First-principles data

## Si$_{30}$B$_{8}$O$_{72}$ glass (a borosilicate with cation ratio B:Si = 4:15), one He atom, at one cell's bottleneck, in a ring of 6 Si, 2 B and 8 O atoms, centred 2.07 Å from the nearest atom of the undisturbed glass, closest contact He to O 2.26 Å
r²SCAN on r²SCAN+rVV10 geometries results
remark: not checked against measurements; the glass is a bond-switching model
permeation barrier (highest point on the lowest-barrier path through the glass, relative to the free gas): 0.31 eV
activation energy for diffusion, from the most stable site to the top of the easiest path through the glass: 0.32 eV